{"formula": "cubic TaGe", "sg": "P213", "xc": "linear response in r2SCAN", "electron-phonon coupling λ in r2SCAN": 0.33}
{"formula": "orthorhombic Pd3B", "sg": "Pnma", "xc": "linear response in r2SCAN", "electron-phonon coupling λ in r2SCAN": 0.28}